Computed values

optB88-vdW//r2SCAN+rVV10 run on amorphous SiO2 surface with an OH density of 4.1 nm⁻², bis(hexafluoroacetylacetonato)copper adsorbed, 2.90 nm² periodic slab model (remark: not checked against measurements; one patch of a glass that a learned potential made; the slab has a lower form) finished: molecular adsorption energy (negative if bound) = -1.59 eV
r2SCAN+rVV10 run on bare Ru(0001), bis(hexafluoroacetylacetonato)copper adsorbed on a full inhibitor layer of aniline (bound by aniline → C6H6N* + ½ H2; 1.9 per nm²), 1.57 nm² cell (remark: not checked against measurements) finished: molecular adsorption energy (negative if bound) = -2.24 eV
ωB97M-V//r2SCAN+rVV10 run on amorphous HfO2 with 6.7 OH per nm², diethylzinc adsorbed on a full inhibitor layer of butanethiol (bound by BuSH + OH* → C4H9S* + H2O; 3.3 per nm²), 1.19 nm² cell (remark: not checked against measurements; one patch of a glass that a learned potential made) finished: molecular adsorption energy (negative if bound) = -0.78 eV
rev-vdW-DF2//r2SCAN+rVV10 run on Cu2O(100) with 5.6 bridging OH per nm² (a model of copper's native oxide), carrying the product of O-H* + Ru(acac)2(CO)2 → O-Ru(acac)(CO)2* + Hacac, H2 adsorbed, 1.43 nm² periodic slab model (remark: not checked against measurements; the precursor's own reaction is doubtful; the reference surface relaxed to a lower form) finished: molecular adsorption energy (negative if bound) = -0.53 eV
HSE06-D3(BJ)//r2SCAN+rVV10 run on a-Si3N4 surface bearing 4.3 NH2 groups and 4.3 NH groups per nm², tricarbonyl(trimethylenemethane)ruthenium adsorbed on a full inhibitor layer of octylphosphonic acid (bound by OctPO3H2 + NH2* → PC8H18O3* + NH3; 4.3 per nm²), less one molecule per cell,, 1.16 nm² periodic slab model (remark: not checked against measurements; energies may be too low, as the slab itself rearranged; one patch of a glass that a learned potential made; the reference layer relaxed to a lower form; the slab has a lower form) finished: molecular adsorption energy (negative if bound) = -0.67 eV
ωB97M-V//r2SCAN+rVV10 run on amorphous TiO2 with 4.1 OH per nm², carrying the product of O-H* + MoO2Br2 → O-MoO2Br* + HBr, H2 adsorbed, 1.46 nm² periodic slab model (remark: not checked against measurements; one patch of a glass that a learned potential made; the precursor's own reaction is doubtful) finished: molecular adsorption energy (negative if bound) = -0.11 eV
r2SCAN+rVV10 run on Mo (110), bare, MoCl5 adsorbed on a full inhibitor layer of thiophene (bound by thiophene → C4H4S*; 2.6 per nm²), 1.54 nm² periodic slab model (remark: not checked against measurements) finished: molecular adsorption energy (negative if bound) = -2.58 eV
optB88-vdW//r2SCAN+rVV10 run on clean CoSi2(111) terminated by a Si-Co-Si trilayer, MoCl5 adsorbed on a full inhibitor layer of (dimethylamino)trimethylsilane (bound by SiMe3(NMe2) → SiC5H14N* + H*; 2.7 per nm²), 1.10 nm² periodic slab model (remark: not checked against measurements; the adsorbed precursor is ionized, so this holds only at about one per cell) finished: molecular adsorption energy (negative if bound) = -1.27 eV
r2SCAN+rVV10 run on bare Cu(111), bis(ethylcyclopentadienyl)ruthenium adsorbed on a full inhibitor layer of thiophene (bound by thiophene → C4H3S* + ½ H2; 4.7 per nm²), 1.48 nm² cell (remark: not checked against measurements) finished: molecular adsorption energy (negative if bound) = -0.84 eV
rev-vdW-DF2//r2SCAN+rVV10 run on hydrogen-terminated silicon (110) surface with one H atom on each topmost Si, (cyclopentadienyl)tris(dimethylamido)hafnium adsorbed, 1.25 nm² periodic slab model (remark: not checked against measurements) finished: molecular adsorption energy (negative if bound) = -0.59 eV
rev-vdW-DF2//r2SCAN+rVV10 run on amorphous RuO2 film on Ru(0001) bearing 3.8 OH/nm² (model of the native oxide on Ru), bis(ethylcyclopentadienyl)ruthenium adsorbed on a full inhibitor layer of butylphosphonic acid (bound by BuPO3H2 + OH* → PC4H10O3* + H2O; 3.8 per nm²), less one molecule per cell,, 1.57 nm² periodic slab model (remark: not checked against measurements; its electronic state is in doubt; one patch of a glass that a learned potential made; the reference layer relaxed to a lower form) finished: molecular adsorption energy (negative if bound) = -0.78 eV
r2SCAN+rVV10 run on bare W(110), H2 adsorbed on a full inhibitor layer of 1,3-dimethylimidazol-2-ylidene (bound by IMe → C5H7N2* + ½ H2; 3.4 per nm²), 1.48 nm² cell (remark: this method missed its lab check on layers' densities and losses) finished: molecular adsorption energy (negative if bound) = -0.04 eV
r2SCAN+rVV10 run on amorphous Al2O3 surface with an OH density of 7.2 nm⁻², trimethylindium adsorbed on a full inhibitor layer of aniline (bound by aniline + OH* → C6H6N* + H2O; 4.5 per nm²), less one molecule per cell,, 1.11 nm² periodic slab model (remark: not checked against measurements; one patch of a glass that a learned potential made; the slab has a lower form) finished: molecular adsorption energy (negative if bound) = -1.21 eV
rev-vdW-DF2//r2SCAN+rVV10 run on clean (100)-oriented TiN surface, MoCl5 adsorbed on a full inhibitor layer of diethyl disulfide (bound by Et2S2 → 2 C2H5S*; 2.8 per nm²), less one molecule per cell,, 1.78 nm² periodic slab model (remark: not checked against measurements; the adsorbed precursor is ionized, so this holds only at about one per cell) finished: molecular adsorption energy (negative if bound) = -1.45 eV
optB88-vdW//r2SCAN+rVV10 run on bare Rh(111), (dimethylamino)trimethylsilane adsorbed, 0.99 nm² cell (remark: not checked against measurements; its electronic state is in doubt; r2SCAN+rVV10's magnetism here may be an artefact) finished: molecular adsorption energy (negative if bound) = -1.26 eV
HSE06-D3(BJ)//r2SCAN+rVV10 run on AlN(0001), with NH2 on three in four of the top Al atoms and NH3 on the rest, carrying the product of Ru(dmbd)(CO)3 → Ru(dmbd)(CO)2* + CO, H2 adsorbed, 1.00 nm² cell (remark: not checked against measurements; the polar slab has an unscreened field; the precursor's own reaction is doubtful) finished: molecular adsorption energy (negative if bound) = -0.09 eV
optB88-vdW//r2SCAN+rVV10 run on a-MoO3 surface (4.1 OH nm⁻²) representing the native oxide of molybdenum, tetrakis(dimethylamido)hafnium adsorbed on a full inhibitor layer of 3-hexyne (bound by hexyne + H* → C6H11*; 2.7 per nm²), 1.46 nm² periodic slab model (remark: not checked against measurements; one patch of a glass that a learned potential made) finished: molecular adsorption energy (negative if bound) = -0.89 eV
r2SCAN+rVV10 run on Co (0001), bare, bis(cyclopentadienyl)cobalt adsorbed on a full inhibitor layer of butanethiol (bound by BuSH → C4H9S* + ½ H2; 6.1 per nm²), less one molecule per cell,, 1.47 nm² periodic slab model (remark: not checked against measurements) finished: molecular adsorption energy (negative if bound) = -0.53 eV
optB88-vdW//r2SCAN+rVV10 run on native cobalt oxide, modelled as wurtzite CoO(0001) with 5.7 bridging OH/nm², dicarbonyl(cyclopentadienyl)(ethyl)ruthenium adsorbed, 1.40 nm² periodic slab model (remark: not checked against measurements; this method nearly closes the oxide's gap) finished: molecular adsorption energy (negative if bound) = -0.80 eV